{"formula": "Sc₂SbS", "sg": "R-3m, No. 166", "xc": "r2SCAN+SOC", "density of states N(E) averaged over approximately EF ± 0.2 eV [states/eV per atom]": 0.460}